DFT results

Within PBEsol+D3, wurtzite MgSe (space group #186) (+5.4% shear deformation between [0001] and [11-20]) is found to have an effective mass of electrons of 0.19 mₑ.